Ti3Zn2Ga [P4/mmm, No. 123] by DFT-r2SCAN => near-Fermi-level density of states (DOS, window half-width ≈ 0.2 eV) 0.910 states/eV per atom
Ni3Cu [P4/mmm], (110) surface, 7.0 Å film by DFT-HSE06 => calculated E_gap 0.0 eV